Ru(0001) with adsorbed CCHCHC(C)CCHO by rev-vdW-DF2 -> minimum adsorbate–surface C–Ru distance 1.96 Å, minimum adsorbate–surface O–Ru distance 2.11 Å, d$_{max}$(C-C) within the adsorbate 1.48 Å, length of the C–O bond in the adsorbed state 1.28 Å